PBE gives a nanosheet of BiAsSe2Te (remark: doubtful) an ionization energy of 5.84 eV.
HSEsol gives a nanosheet of W2MoS6 an ionization energy of 6.23 eV.
HSE03 gives a sheet of WMoTe4 (-1.2% biaxial strain in its plane) an ionization energy of 4.96 eV.
LDA gives a nanosheet of ordered Hf0.5Zr0.5S2 (-1% equibiaxial in-plane strain) an ionization energy of 6.40 eV.